Computed values

crystal; space group; system; theory; remark; result
amorphous Ga-Zn-O with Ga:Zn = 1:1; -; "Zn atom (bonded to 4 O; 2.23 Å from the defect) at an O vacancy (charge +2; the missing O was bonded to 2 Ga and 2 Zn; nearest metals Ga at 1.9 Å, Zn at 2.2 Å, Zn at 2.3 Å, Ga at 3.3 Å and Zn at 3.6 Å)"; LAK on r²SCAN geometries; "such values missed their lab check; a learned potential made the glass; includes a lasting rearrangement of the glass"; ⁶⁷Zn C_Q 42.0 MHz
Os; P63/mmc; dissolved Rh; PBEsol on r²SCAN geometries; the same calculation in r2SCAN missed its lab check on differences between solutes; equilibrium vacancy-mechanism diffusion activation energy Q, measured from its lowest-energy site 6.55 eV
baddeleyite (zirconia); -; nitrogen substitutional on oxygen, O site type: 3 × Zr at mean 2.09 Å, spin polarization 0 μB at q = +5 and 1 μB at q = +4; HISS; "it has rearranged away from the named sites; an unsure charge correction; the host also self-traps holes; such values missed their lab check"; Franck-Condon photoionization energy for hole release from charge +5 2.75 eV
gaseous Ti(NHtBu)(OMe)3; -; name: (tert-butylamido)trimethoxotitanium; ωB97M-V//ωB97X-D3(BJ); -; "nitrogen 2p content of the orbital vacated by vertical electron removal 70 %; carbon 2p content of the orbital vacated by vertical electron removal 9 %; titanium 3d content of the orbital vacated by vertical electron removal 8 %; oxygen 2p content of the orbital vacated by vertical electron removal 7 %; RMS radius of the orbital vacated by vertical ionization 1.6 Å"
β-Si3N4(0001) with a mixed termination of 6.0 NH and 6.0 Cl per nm²; -; "etch step (*N)SiCl3 + HCl(g) → *NH + SiCl4(g) (HCl breaking the last Si-N back bond; once the site has reacted with 2 HCl), computational cell spanning 1.50 nm² in the surface plane"; transition-state theory on r²SCAN+rVV10; "this method missed its lab check on barriers; includes the strain of a crowded layer"; "log10 of the rate of passage through the TS in s⁻¹ per free site from the gas-phase reactant at 1 Torr and 25 °C -16.6; log10 of the rate of passage through the TS in s⁻¹ per free site from the gas-phase reactant at 1 Torr and 250 °C -8.5; log10 of the rate of passage through the TS in s⁻¹ per free site from the gas-phase reactant at 1 Torr and 600 °C -4.1; base-10 logarithm of the first-order rate constant in s⁻¹ for reaction of the adsorbed reactant at 25 °C -10.2; base-10 logarithm of the first-order rate constant in s⁻¹ for reaction of the adsorbed reactant at 250 °C -1.3"
transition state of the gas-phase protolysis Si(CH3)3(N(CH3)2) + CH3SH → Si(CH3)3(SCH3) + HN(CH3)2; -; singlet reaction channel; ωB97X-D3(BJ); -; "H···N separation in the nascent bond 1.05 Å; Mayer bond index for the forming H-N bond 0.81"
single Ti atom on suspended pristine single-layer 1H-MoS2, 4% biaxial tension applied; -; -; RPBE on r²SCAN+rVV10 geometries; the same calculation in r2SCAN+rVV10 missed its lab check; E_b at the lowest-energy site, relative to the free atom (positive = bound) 2.45 eV
iridium (Ir); Fm-3m; suspended (110)-oriented film, 3.95 nm in thickness,, number of atomic layers N = 29; RPBE on rescaled r²SCAN geometries; this method missed its lab check on elements' work functions; work function Φ 4.77 eV
reaction Ru(chd)(CO)3* → Ru(cyclo[CH2CHCHCHCHCH])(CO)3* + H* on Al-terminated RuAl(100) precovered with 22.3 Ru per nm²; -; 1.61 nm² cell, chd: 1,3-cyclohexadiene; optB88-vdW//rev-vdW-DF2; "the same calculation in rev-vdW-DF2 missed its lab check on clean surfaces' barriers; the surface itself rearranges; the layer rearranges into a higher form than its reference, and a lower one may exist; an adsorbate's ring lies on the surface, and has nearly left its metal; it may split as it lands; the program warned about an electronic state; the search may have missed a lower arrangement of the layer; further bonds break past the saddle"; activation barrier relative to the adsorbed reactant 0.34 eV
ordered Hf0.5Zr0.5O2; Pc; vacancy on the hafnium sublattice next to a tantalum substitutional on hafnium, polar orthorhombic phase, alternating Hf/Zr (001) layers, charge state -1; r2SCAN meta-GGA; -; "Bader charge of one O atom 3.8 Å from the defect center -1.31 e; Bader charge of one Hf atom 4.1 Å from the defect center 2.65 e; Bader charge of one O atom 4.8 Å from the defect center -1.32 e; Bader charge of one Zr atom 4.9 Å from the defect center 2.64 e; Bader charge of one Hf atom 5.6 Å from the defect center 2.61 e"
α-quartz silica; -; interstitial hydrogen atom next to a carbon substitutional on silicon, M_tot = 0 μ_B at q = +1, M_tot = 1 μ_B at q = 0, metastable state at q = 0; HISS + one-dimensional multiphonon theory with HSE06 coupling; "one charge is never the lowest (negative U); one vibration describes it poorly; depends on where the coupling is taken; such values missed their lab check badly, and real capture can be far faster"; direct multiphonon hole capture cross-section at room temperature, charge state 0 4.9e-24 cm²
loss of one H atom from adsorbed CH3CCH2 to the Si/Ti-terminated Ti5Si3(0001) surface, leaving CH3CCH* and H*; -; -; r²SCAN+rVV10//rev-vdW-DF2; "the same calculation in rev-vdW-DF2 missed its lab check; run without spin, with rev-vdW-DF2's change with spin added; the program warned about an electronic state; no saddle, as the path falls straight to the products"; peak energy of the proposed reaction pathway with respect to the adsorbed reactant 0.10 eV
nonpolar orthorhombic Pbcn HfO2 co-doped with 6.25% La on the cation sublattice and 3.12% H on the anion sublattice; -; zero external stress, random alloy modelled by one Hf30La2O62H2 SQS; r²SCAN+rVV10; -; volume/cation 36.81 Å^3
wurtzite AlN with Zn on 8.33% of the cation sites and Ti on 8.33% of the cation sites; -; (0001) film at +2% biaxial strain, one quasi-random Al40Zn4Ti4N48 cell, uniform polarization reversal through the layered hexagonal structure; r2SCAN meta-GGA; not checked against measurements; "energy barrier for polarization reversal 229.8 meV per formula unit; energy of the switched state relative to the initial state, with the dopant sites unchanged 3.2 meV per formula unit; spontaneous polarization P_s (half the switched charge along c) 120.6 μC cm⁻²"
interstitial O near the interface of amorphous HfO2 on amorphous In2O3; -; 0.0 Å into the amorphous HfO2 from interface 1, bonded to 1 Hf + 2 O at charge +2, bonded to 2 Hf + 1 In at charge -2; HSE06 hybrid DFT; one site in one model; "net spin magnetic moment in charge state -2 0.00 μB; shortest bond distance from the O atom, to a neighbouring Hf, charge state -2 2.037 Å; net atomic charge on the O atom from IAO population analysis, charge state -2 -0.77 e"
solid Al(C5Me5)2H; -; Pbca molecular crystal, 8 f.u. per primitive cell; rev-vdW-DF2; -; "mass density 1.089 g/cm³; shortest unit-cell edge 12.630 Å; second-largest lattice constant 14.900 Å; longest unit-cell edge 19.353 Å"
clean Pt(111) surface; -; "surface Pt atom (bonded to 9 Pt, and to Al of the adsorbate; 0.1 Å above the adsorbate-free surface's top heavy atom; one of 2 alike) beside the adsorbed product of the step AlMe2(OiPr) → AlMe(OiPr)* + Me*, adsorbed at an areal density of 0.94/nm²"; PBEsol ΔSCF on r²SCAN+rVV10 geometries; "its lab check passed, but had no case like this; the program warned about the relaxation's electronic state; the product may have lower forms"; "Pt 4f7/2 core-level binding energy (CLBE, Fermi-level reference, aligned to one measured peak) 71.01 eV; Pt 4f7/2 BE shift from the substrate signal -0.05 eV"
non-crystalline In–Ga–Zn oxide with [In]:[Ga]:[Zn] = 2:1:3; -; Zn atom (bonded to 4 O at 1.91 to 2.08 Å), quenched, defect-free, sample ID 6; r²SCAN with semicore states; "such values missed their lab check; a learned potential made the glass"; ⁶⁷Zn C_Q -12.2 MHz
decomposition Mo(PF3)5* → Mo(PF3)4* + PF3* on MoSi2(110) (tetragonal, Mo/Si-terminated); -; -; harmonic transition-state theory on RPBE//rev-vdW-DF2; only an estimate, as no saddle converged; "log10 k_fwd (s⁻¹) at 200 °C 7.7; log10 k_fwd (s⁻¹) at 300 °C 8.5; log10 k_fwd (s⁻¹) at 400 °C 9.1; log10(k_rev/s⁻¹) at 300 °C, per site at unit coverages -9.2"
As dangling bond (back-bonded to two Ga) near the Al2O3/As-terminated GaAs(001) interface; -; 0.7 Å into the GaAs from interface 1, the upper As-terminated (001) face of GaAs against Al2O3, total charge 0, reaction: As-H + H′2 → As-H′ + HH′; r²SCAN+rVV10; "one path at one site in one model; an end point may not be fully relaxed; more than one step, with one saddle converged; not checked against measurements"; forward barrier height 1.03 eV
bimolecular gas-phase exchange Ni(CH2CHCH2)2 + GeH4 → NiH(CH2CHCH2) + GeH3CH2CHCH2; -; -; ωB97X-D3(BJ); -; "r(Ni–H) for the bond formed in the first product 1.49 Å; Ni-H Mayer BO (bond formed, product 1) 0.83; Ni Hirshfeld charge (first product) 0.13 e; length of the new germanium–carbon bond in the second reaction product 1.96 Å; Mayer bond order of the second product's new germanium–carbon bond 0.98; Hirshfeld (stockholder) charge on the second product's Ge atom 0.28 e"
Ga vacancy near the Al2O3/In0.5Ga0.5As(001) (As-terminated) interface; -; 8.3 Å into the In0.5Ga0.5As from interface 1, the upper As-terminated (001) face of In0.5Ga0.5As against Al2O3, at a site bonded to 4 As, Fermi level at the VBM of In0.5Ga0.5As, against α-Ga; HISS; "one site in one model; not converged with the cell's size; a hybrid's energy for a metal is a doubtful reference; not checked against measurements"; E_form(q = -2) 5.08 eV
ordered Ga0.75Al0.25P; P-43m; sulfur substitutional on phosphorus, chemically ordered alloy; HSE06 hybrid DFT; "a further charge may be stable; this method missed its lab check"; "upper limit of the stable charge-state range 1 e; minimum stable charge state 0.00 e"
amorphous Ni50Ta50 with one added Na atom; -; geometry-optimized from the largest cavities, site average; r2SCAN meta-GGA; a learned potential made the glass; "Bader charge of Na at rest 0.71 e; volume enclosed by the zero-flux surfaces around Na at its equilibrium site 6.7 Å^3; on-site magnetic moment of sodium in its relaxed configuration 0 μB; shortest Na–X distance (X = any atom), relaxed geometry 2.46 Å"